Calculations on P42/m PdS(001) on Fm-3m LuN(100) with r2SCAN+rVV10 with HSE06 band edges yield a barrier height for holes going from PdS to LuN of -0.66 eV and a barrier height for electrons going from LuN to PdS of -0.84 eV.

With r2SCAN+rVV10 with dielectric-dependent hybrid r2SCAN band edges, we obtain for the InP (110)/AlGaAs$_2$ (100) [zincblende (110)] interface, fit 3 (remark: this method missed its lab check) a barrier height for holes going from InP to AlGaAs$_2$ of -0.10 eV and a barrier height for electrons going from AlGaAs$_2$ to InP of -0.42 eV.

With r2SCAN+rVV10 with HSE06 band edges, we obtain for Pnna GeAsSe(001) on Fm-3m Cs2ZrCl6(100) a barrier height for holes going from GeAsSe to Cs$_2$ZrCl$_6$ of 0.87 eV and a barrier height for electrons going from Cs$_2$ZrCl$_6$ to GeAsSe of -1.77 eV.

Calculations on I213 Hg3S2Cl2(100) on P-4m2 CdZnTe2(001) [zincblende (100)] with r2SCAN+rVV10 with HSE06 band edges yield a barrier height for holes going from Hg$_3$S$_2$Cl$_2$ to CdZnTe$_2$ of -2.19 eV and a barrier height for electrons going from CdZnTe$_2$ to Hg$_3$S$_2$Cl$_2$ of -0.64 eV.

With r2SCAN+rVV10 with HSE06 band edges, we obtain for the cubic C (111)/KAs (001) interface a barrier height for holes going from C to KAs of -1.35 eV and a barrier height for electrons going from KAs to C of 2.61 eV.

With r2SCAN+rVV10 with HSE06 band edges, we obtain for Pn-3m Cu2O(110) on P-4m2 InGaSb2(001) [zincblende (100)] a barrier height for holes going from Cu$_2$O to InGaSb$_2$ of -1.14 eV and a barrier height for electrons going from InGaSb$_2$ to Cu$_2$O of 0.70 eV.

Calculations on the PbS (100)/CdAs$_2$O$_6$ (10$\bar{1}$2) interface with r2SCAN+rVV10 with HSE06 band edges yield a barrier height for holes going from PbS to CdAs$_2$O$_6$ of 3.44 eV.

Calculations on the CdGeAs$_2$ (100)/AlAs (100) interface, fit 2 with r2SCAN+rVV10 with dielectric-dependent hybrid r2SCAN band edges (remark: not checked against measurements) yield a barrier height for holes going from CdGeAs$_2$ to AlAs of 0.68 eV and a barrier height for electrons going from AlAs to CdGeAs$_2$ of -1.10 eV.

With r2SCAN+rVV10 with HSE06 band edges, we obtain for the Y$_2$O$_3$ (110)/K$_3$OI (110) interface a barrier height for holes going from Y$_2$O$_3$ to K$_3$OI of -0.89 eV and a barrier height for electrons going from K$_3$OI to Y$_2$O$_3$ of 2.43 eV.

Calculations on the WSe$_2$ (0001)/HfS$_2$ (0001) interface with r2SCAN+rVV10 with HSE06 band edges yield a barrier height for holes going from WSe$_2$ to HfS$_2$ of 1.72 eV and a barrier height for electrons going from HfS$_2$ to WSe$_2$ of 1.29 eV.

With r2SCAN+rVV10 with HSE06 band edges, we obtain for I-42d SiO2(001) on I4/mmm Sr4P2O(001) a barrier height for holes going from SiO$_2$ to Sr$_4$P$_2$O of -5.55 eV and a barrier height for electrons going from Sr$_4$P$_2$O to SiO$_2$ of 0.37 eV.

Calculations on the Y$_2$Si$_2$O$_7$ (010)/SnO$_2$ (110) interface with r2SCAN+rVV10 with HSE06 band edges yield a barrier height for holes going from Y$_2$Si$_2$O$_7$ to SnO$_2$ of 0.37 eV and a barrier height for electrons going from SnO$_2$ to Y$_2$Si$_2$O$_7$ of 4.14 eV.